DFT results

| Compound | Space group | Case | Theory | Remark | Result |
|---|---|---|---|---|---|
| cubic Ir4YCa | F-43m | (001) in-plane biaxial strain of +2% | PET-OMat-S (machine-learned potential) | - | E_strain 10.48 meV/atom; average in-plane stress (tensile positive) 4.476 GPa |
| cubic TiYF6 | Fm-3m | - | PBEsol | - | electronic DOS in a window of about ±0.2 eV centered on the Fermi energy 0.879 states/eV per atom; spin polarization near the Fermi level 100 %; Hill shear modulus 34.32 GPa; polycrystalline Young's modulus (Hill) 91.38 GPa; C11 233.7 GPa; C12 18.67 GPa |
| trigonal V2NbSiC4 | P3m1 | - | r2SCAN+D3(BJ) | - | electronic DOS in a window of about ±0.2 eV centered on the Fermi energy 0.575 states/eV per atom |
| HfRuPdGa | I-4m2 | - | PBEsol+DMFT | - | calculated VBM–CBM gap 0.00 eV |
| tetragonal AgSrSCl | P4/nmm | uniaxial [001] strain of -1.2% | r2SCAN | without LO-TO splitting | highest-frequency Γ mode without LO–TO splitting 270 cm⁻¹ |
| hexagonal MoZnN2 | P63mc | - | PET-MAD-S 1.6 (machine-learned potential) | - | atomic volume 10.5 Å^3/atom |
| trigonal BGa3Al4N8 | P3m1 | - | PBEsol | - | bulk modulus B0 205 GPa |
| triclinic GePb3SiC4Sn | P1 | - | LAK | doubtful: it includes the strain energy of another functional's geometry | ΔH_mix relative to GeSi4C4Sn (I-4) and GePb4C4Sn (I-4) 26.84 meV/atom |
| monoclinic InBiNa2Se4 | P2/m | - | PBEsol | - | atomic volume 25.2 Å^3/atom |
| orthorhombic ZnCd2SeS2 | Cmc21 | - | Stillinger-Weber (force field) | - | atomic volume 24.1 Å^3/atom |
| trigonal Ca2SrSb2 | P-3m1 | - | LDA | - | calculated minimum direct band gap 1.816 eV |
| tetragonal InSc7N8 | P4/mmm | - | PBEsol | - | Hill shear modulus 151.6 GPa; polycrystalline Young's modulus (Hill) 365.7 GPa; C11 423.1 GPa; C12 92.25 GPa; C13 113.0 GPa; C33 385.3 GPa |
| monoclinic In2Ir | C2/m | (001) in-plane biaxial strain of +3% | MACE-MPA-0 (machine-learned potential) | - | atomic volume 21.4 Å^3/atom |
| tetragonal Li6S2Se | I4/mmm | - | r2SCAN | - | E_form -1.51 eV/atom |
| monoclinic BeMgO2 | Cm | - | PBEsol | - | E_form -2.63 eV/atom |
| cubic ScGd3S | Pm-3m | - | sX-LDA | - | calculated VBM–CBM gap 0.00 eV |